single niobium adatom at an A-type step, with its square microfacet, on Ag(111); transition-state theory on RPBE with r²SCAN+rVV10's prefactor (remark: the same calculation in r2SCAN+rVV10 missed its lab check on barriers; the adatom is metastable, as it's lower once it enters or rearranges the surface); Γ_edge per path for hops along the step foot at 25 °C: 8e+06 s⁻¹; Γ_edge per path for hops along the step foot at 100 °C: 1e+08 s⁻¹; Γ_edge per path for hops along the step foot at 250 °C: 1.9e+09 s⁻¹; Γ_edge per path for hops along the step foot at 400 °C: 9.3e+09 s⁻¹
amorphous Ga₂O₃, O atom (bonded to 3 Ga at 1.84 to 1.99 Å) (the higher in coupling of 2 such), undefected host, quenched structure no. 8; r²SCAN (remark: such values missed their lab check; a learned potential made the glass); ¹⁷O C_Q: 5.88 MHz; η (EFG): 0.72
MgO [Fm3̄m, cubic], point defect Mn_Mg, total magnetic moment 4 μB for q = +1 and 5 μB for q = 0; r²SCAN (remark: such values missed their lab check); PL FWHM (0 K, electron capture, initial charge +1): 0.83 eV
interstitial O in amorphous In-Ga-Zn-O with an In:Ga:Zn atomic ratio of 2:1:1, where the defect of charge 0 is a peroxide species, first O coordinated to Ga at 2.05 Å and In at 2.49 and 2.60 Å, second to In at 2.15 and 2.21 Å; DD-PBE0 (remark: a learned potential made the glass; not checked against measurements, and a related check on crystals missed; a single hole may be bound too weakly; one site in one model; includes a lasting rearrangement of the glass; a lower form of another sort isn't counted); effective correlation energy U: -1.52 eV
Sn substituting for Si at the coincidence interface of Si-terminated CoSi2(111) with β-Si3N4(0001), substituting on the most open Si site, one solute atom per 0.49 nm², matched at 4:1 surface cells, rotated by 0°, Si3N4 strained by -1.2% and -1.2%; r²SCAN (remark: not checked against measurements; an idealized interface, with no sites tried inside the Si3N4; depends on the coverage, as the cell is narrow); segregation energy E_seg (zero: solute substituting in bulk CoSi₂, negative: bound): -0.12 eV
N on Si's site with added H near the interface of pseudomorphic Si0.75Ge0.25 on Si(001), z = 0.3 Å into Si, with z = 0 at interface 1; r²SCAN (remark: one site in one model; this method missed its lab check); Si–H separation at charge state 0: 1.471 Å; ω_e of the Si-H stretch, charge state 0: 2270 cm-1; anharmonically corrected Si-H stretching frequency, q = 0: 2177 cm-1; harmonic Si-D bond-stretching wavenumber, charge state q = 0: 1634 cm-1; Si-D local vibrational mode (LVM) frequency with anharmonic correction, charge state 0: 1586 cm-1
fluorinated m-HfO₂(1̄11) slab with 18.3 F atoms per nm² of surface, surface Hf atom (bonded to 3 O and 4 F, and to F of the adsorbate; 2.2 Å below the adsorbate-free surface's top heavy atom) beside intact adsorbed MoF6, surface coverage 0.76 nm⁻²; PBEsol ΔSCF on r²SCAN+rVV10 geometries (remark: its lab check passed, but had no case like this; the surface is metastable, as it has a lower form; its calibration, in a metal, may not carry over; a bond of the surface opens; less sure for a transition metal in a compound); Hf 4f7/2 binding energy (referenced to the vacuum level of the adsorbate-free surface, calibrated to one measured line): 24.33 eV
V_O defect in the interface region of SiO₂ on Si(111), within a-SiO₂, 4.5 Å beyond interface 1, first shell of 2 Si; HSE (remark: one site in one model); net spin moment of the cell at charge +1: 1 Bohr magnetons; shortest Si-Si distance across the vacancy in charge state +1: 3.79 Å; Hirshfeld spin moment of the Si atom carrying the most spin, charge state +1: 0.64 Bohr magnetons
(101) α-cristobalite SiO₂ with an OCH₃ density of 4.9 nm⁻², one impact of a neutral 25 eV Ar atom, incident along the normal, aimed at a point 0.1 Å from the highest Si atom, on a line that passes 1.24 Å from H 1.9 Å above the top and 1.33 Å from C 0.8 Å above the top, slab at 0 K, at the moment of the greatest force on the projectile; r²SCAN (remark: not checked against measurements; one trajectory, not a mean); system potential energy measured from that of the unperturbed target and the free projectile: 6.96 eV
wurtzite AlN [P63mc], Ga on Al's site next to O on N's site, charge 0, spin 1/2, about Cs symmetry, nucleus: N with 3 Al at 1.86 to 1.88 Å and 1 Ga at 1.97 Å, 1.97 Å from the atom with the most spin; r²SCAN on HSE06 geometries (remark: this charge is never the stable one); ¹⁴N NQCC: 0.94 MHz; local spin population from Voronoi analysis: 0.101 electrons
OH adsorbed on hydroxylated wurtzite ZnO(0001), with 5.6 bridging OH per nm², molecular adsorption, coverage 0.92 nm⁻²; r²SCAN+rVV10 (remark: the program warned about an electronic state; a self-trapped state could be lower; the gap nearly closes, so it's sensitive to the cell and method; the slab has an unscreened polarization field; a bond of the surface opens); nonlocal vdW term of the adsorption energy: -0.12 eV; zero-point energy change upon adsorption (ΔZPE): 0.12 eV
a-Ta₃N₅, one Ar atom, lowest-energy site in one cell, centered 0.55 Å from the nearest atom of the pristine glass, shortest contact Ar–N 2.60 Å; r²SCAN on r²SCAN+rVV10 geometries (remark: not checked against measurements; a learned potential made the glass; bonds of the glass change; counted from a lower form of the glass); solution energy E_sol (gas-phase reference, negative = bound): 1.88 eV
rhombohedral YOF [R-3m], Se on O's site; r²SCAN with HSE06 band edges (remark: a charge may not be stable; the carriers may be the host's own; the host's gap may be too narrow; the carriers probably lie mostly on the host's atoms); ε(2-/3-) − E_v: 6.40 eV; E_c − ε(2-/3-): 0.24 eV; ε(3-/4-) − E_v: 6.56 eV; E_c − ε(3-/4-): 0.08 eV
the reaction HCOOH* → HCOO* + H* on Ru(0001) precovered with 2.5 acac per nm², 1.59 nm² cell, acac: acetylacetonate; harmonic transition-state theory on RPBE//rev-vdW-DF2 (remark: the reactant is unbound in this method, so this means little); lg(k_fwd/s⁻¹) at 200 °C: 13.0; lg(k_fwd/s⁻¹) at 300 °C: 13.1; lg(k_fwd/s⁻¹) at 400 °C: 13.1
Al₃Ni₂ [P3̄m1, trigonal], Brᵢ migration, Br replacing Ni at rest, the Ni atom expelled, fastest in-plane direction of (001), under 1 bar of Br₂ gas, ideal dilute solution, no compound phase; r²SCAN + harmonic transition-state theory (remark: not checked against measurements; the lowest interstitial has a host atom off its site, which may take a high barrier to reach; one saddle of the network is mostly a move of host atoms, with an assumed prefactor; reaching this path from the most stable site may cost more); log10 permeability in atoms/(m·s) at 100 °C: -42.6; log10 permeability in atoms/(m·s) at 400 °C: -15.8; log10 permeability in atoms/(m·s) at 800 °C: -3.3
free-standing 2H-WTe₂ monolayer with an adsorbed Cl atom; dielectric-dependent range-separated hybrid r²SCAN (remark: a further charge may be stable); most stable charge state for E_F at midgap: -1 e; maximum stable defect charge q_max: 1 e; most negative stable charge state: -1 e
Ni₃Si [Pm3̄m, cubic], point defect Brᵢ, Br on the Si site with the host atom pushed off it, p(Br₂) = 1 bar, assuming no compound formation; PBEsol on rescaled r²SCAN geometries (remark: not checked against measurements; the small cell strains the interstitial, raising its energy); log₁₀ c_eq (dissolved Br atoms per host atom, T = 100 °C): -103.5; log₁₀ c_eq (dissolved Br atoms per host atom, T = 400 °C): -59.0; log₁₀ c_eq (dissolved Br atoms per host atom, T = 800 °C): -38.3
bare θ-TaN(0001), ending in Ta, surface Ta atom (bonded to 3 N, and to F and Mo of the adsorbate; 0.1 Å above the adsorbate-free surface's top heavy atom) beside reacted MoF6 (split into F4Mo (on Ta) and 2 × F (on Ta)), surface coverage 1.12 nm⁻²; PBEsol ΔSCF on r²SCAN+rVV10 geometries (remark: its lab check passed, but had no case like this; the surface is metastable, as it has a lower form; its calibration, in a metal, may not carry over; other products may be lower); Ta 4f7/2 core-level binding energy relative to E_F (calibrated against one experimental peak): 22.86 eV
Cu [Fm3̄m, cubic], (111) cleavage through a layer of substitutional Ru on Cu sites, 6.03 Ru atoms/nm² (1 per 3 primitive surface cells), charge-neutral supercell, cleaved between atomic layers 2.06 Å apart; r²SCAN+rVV10 on r²SCAN geometries (remark: not checked against measurements); change in unrelaxed cleavage energy per Ru atom with respect to the pristine crystal: 0.18 eV; peak cohesive stress in unrelaxed cleavage, approximated by the stress at r2SCAN's peak-stress opening: 26.3 GPa; relative change in maximum cleavage stress with respect to the pristine crystal, estimated at the separation where the r²SCAN traction peaks: 9.2 %
bare (110)-oriented RuO₂ surface, ordered monolayer of the carboxylic acid C7H6O2 (R-COOH → RCOO* + H*, R = phenyl, H* on a surface anion), 5.1 molecules per square nanometre, with 2 in the computational cell; rev-vdW-DF2 (remark: not checked against measurements; r2SCAN+rVV10's magnetism here may be an artefact); bare-substrate work function: 5.68 eV
Ga interstitial in hydrogenated amorphous silicon carbonitride (a-SiCN:H, 21 at.% H), in charge state 0, mean value across supercells; HSE06 on r²SCAN geometries (remark: not checked against measurements; the glass is a bond-switching model; the guest binds to a flaw of the glass in some cells; charge or spin leaves the guest in some cells); energy barrier to migrate 10 Å from the most stable site: 3.01 eV
Si₂Cl₆/chlorinated rutile-TiO₂(110) (Cl_t 2.6 nm⁻², Cl_br 2.6 nm⁻²), molecular adsorption, coverage 0.87 nm⁻²; RPBE-D3//r²SCAN+rVV10 (remark: not checked against measurements; depends on the slab's thickness); adsorption energy, negative when adsorption is favourable: -0.59 eV
diamond(100)-(2×1), with one H on each dimer atom, after adsorbing 1.0 O per nm², surface unit cell of 1.01 nm²; rev-vdW-DF2//r²SCAN+rVV10 (remark: a rebuilt layer, which a real surface needn't reach; r2SCAN+rVV10 missed its lab check on level shifts); ΔE_vac vs. the unmodified surface (referenced to the potential deep in the slab): 0.24 eV
the aqueous cleavage of the Si-Si bond of Si(OH)3-Si(GeH3)3 (a cluster model of SiGe) by F⁻, 3 further explicit waters, etchant at 1 mol/L, associative path; LC-ωPBE-D3(BJ)/SMD//B3LYP-D4 (remark: this method missed its lab check); ΔG_PC relative to isolated reactants (T = 25 °C): -55.2 kJ/mol
single scandium solute atom on a substitutional site 1.9 Å below the (100) surface of palladium; rev-vdW-DF2; z(Sc) − z(top atoms of clean surface): -1.84 Å; shift of Sc from its lattice site: 0.09 Å; nearest-neighbor Sc–Pd distance: 2.73 Å; Bader net atomic charge Q(Sc): 1.54 e; max. host atom displacement: 0.05 Å
chd* → cyclo[CH₂CHCHCHCHCH]* + H* on Mo(110) with 3.6 N(CH₃)₂ nm⁻² preadsorbed, 1.12 nm² cell, chd: 1,3-cyclohexadiene; rev-vdW-DF2 (remark: the layer rearranges into a higher form than its reference, and a lower one may exist); length of the breaking C-H bond in the transition state: 1.49 Å; magnitude of the TS imaginary frequency with the slab atoms held fixed: 787 cm-1; transition-state net Bader charge of the adsorbate: -1.19 e; ZPE difference between transition state and initial state: -0.12 eV
MoN [Pnma], interstitial Ir; optB86b-vdW on r²SCAN geometries (remark: not checked against measurements; the perfect host can distort, which makes this less sure); dissolution energy of Ir, referenced to bulk Ir: 8.09 eV
amorphous In-Ga-Zn oxide (In:Ga:Zn = 1:1:2), O atom (of a hydroxyl; neighbours Zn at 2.00 Å (which has 4 O), Zn at 2.03 Å (4 O), Zn at 2.11 Å (4 O); H at 0.986 Å; 0.99 Å from the defect) at interstitial H (charge -1; as a hydroxyl; nearest metals Zn at 2.4 Å, Zn at 2.5 Å, Zn at 2.5 Å, Ga at 2.5 Å and Zn at 2.9 Å); r²SCAN (remark: not checked against measurements; a learned potential made the glass; it may ionize in a larger cell; metals trap two of the electrons, and in HSE06 such forms are almost never as stable as charge +1; without the cell's charged background, about 0.2 eV higher per unit of positive charge; with the core hole its sign may differ); initial-state O 1s core-level binding energy shift relative to the O average in the defect-free film: 0.34 eV; initial-state O 1s core-level binding energy shift relative to the same atom in the defect-free structure: 0.99 eV
amorphous In-Zn oxide (In:Zn = 5:1), Zn atom (bonded to 5 O at 2.01 to 2.19 Å), defect-free, quenched sample 5; r²SCAN (remark: such values missed their lab check; a learned potential made the glass); ⁶⁷Zn quadrupole coupling constant (C_Q): -9.0 MHz; η (EFG): 0.49
amorphous In-Ga-O with In:Ga = 1:1, O atom (neighbours Ga at 1.90 Å (which has 4 O), Ga at 1.93 Å (4 O), Ga at 1.98 Å (5 O); 2.38 Å from the defect) at an O vacancy (charge 0; the missing O was bonded to 3 Ga; nearest metals Ga at 1.5 Å, Ga at 1.6 Å, Ga at 2.4 Å, In at 3.4 Å and Ga at 3.4 Å), smeared by 1 eV, energy axis anchored to the peak position measured for ZnO; r²SCAN with a full core hole (remark: such values missed their lab check; a learned potential made the glass); leading-edge position of the O K-edge XAS at σ_abs = 0.25 Mb: 532.58 eV; center of mass of the O K-edge XAS spectrum between 528 and 548 eV: 538.41 eV; position of the only O K-edge absorption peak: 535.7 eV
O₃(a) → O₂(a) + O(a) on Ir(211) precovered with 1.6 hexafluoroacetylacetonato ligands/nm², 1.82 nm² cell, hfac: hexafluoroacetylacetonate; r²SCAN+rVV10//rev-vdW-DF2 (remark: the same calculation in rev-vdW-DF2 missed its lab check on clean surfaces' barriers; a stray imaginary mode, so a lower structure may lie near; no saddle was found on the path); maximum energy along the proposed path relative to the separately adsorbed products: 3.11 eV; barrier along the proposed path, relative to the gas-phase reactant: -3.90 eV
GaP [F4̄3m, cubic], Si_P at the P core of the 90° Shockley partial dislocation, Burgers vector 1/6⟨112⟩, line along ⟨110⟩, glide plane (111), core structure: glide set, with the double-period reconstruction, one defect per 15.4 Å of line; dielectric-dependent r²SCAN hybrid on r²SCAN geometries (remark: the same calculation in r2SCAN missed its lab check in Si; includes the potential of a charged line, which depends on the cell); binding energy to the dislocation in charge state -1 (positive = attractive): 1.26 eV